First-principles data

According to Boltzmann equation in PET-MAD, on a structure that the potential relaxed and DFT didn't, Ag$_{3}$K$_{3}$P$_{2}$ (No. 166) (temperature: 300) has a MLIP-BTE fraction of phonon thermal conductivity arising from intermode tunneling at room temperature of 18 %, a relative weight of the four-phonon channel in the scattering of phonons that carry heat, from MLIP-based Boltzmann transport at room temperature of 17 % and a phonon MFP at 50% of cumulative κ$_{L}$ at room temperature from the Boltzmann transport equation with an MLIP of 8.5 nm.
According to Boltzmann equation in PET-MAD, on a structure that the potential relaxed and DFT didn't, ScAlO$_{3}$ (scandium aluminate) (No. 160) (temperature: 300) has a MLIP-BTE fraction of phonon thermal conductivity arising from intermode tunneling at room temperature of 2 %, a relative weight of the four-phonon channel in the scattering of phonons that carry heat, from MLIP-based Boltzmann transport at room temperature of 5 % and a phonon MFP at 50% of cumulative κ$_{L}$ at room temperature from the Boltzmann transport equation with an MLIP of 59.3 nm.
According to Boltzmann equation in PET-MAD, on a structure that the potential relaxed and DFT didn't, ordered Ba$_{0.5}$Ca$_{0.5}$As (No. 187) (temperature: 300) has a MLIP-BTE fraction of phonon thermal conductivity arising from intermode tunneling at room temperature of 1 %, a relative weight of the four-phonon channel in the scattering of phonons that carry heat, from MLIP-based Boltzmann transport at room temperature of 7 % and a phonon MFP at 50% of cumulative κ$_{L}$ at room temperature from the Boltzmann transport equation with an MLIP of 27.7 nm.
At the Boltzmann equation in PET-MAD, on a structure that the potential relaxed and DFT didn't level, VCu$_{2}$LiS$_{4}$ (No. 111) (temperature: 300) shows a MLIP-BTE fraction of phonon thermal conductivity arising from intermode tunneling at room temperature of 1 %, a relative weight of the four-phonon channel in the scattering of phonons that carry heat, from MLIP-based Boltzmann transport at room temperature of 14 % and a phonon MFP at 50% of cumulative κ$_{L}$ at room temperature from the Boltzmann transport equation with an MLIP of 91.5 nm.